First-principles data

Formula, Space group, Theory, Basal-plane ρ_e-ph at room temperature [μΩ cm], c-axis resistivity due to electron-phonon scattering at room temperature [μΩ cm], Electron-phonon coupling constant λ, Electronic mean free path ℓ at room temperature [nm]
WNi3 intermetallic, "P63/mmc, #194", r2SCAN, 31.59, 83.17, 0.429, 4.527
Nb3Mo2Ru intermetallic, "P4/mmm, #123", r2SCAN, 13.24, 21.55, 0.593, 7.904
BaCaPtGa intermetallic, "R3m, #160", r2SCAN, 49.83, 96.66, 0.567, 3.406
Ag2CuGeS4, "I-4, #82", r2SCAN, 97.36, 116.8, 0.460, 3.092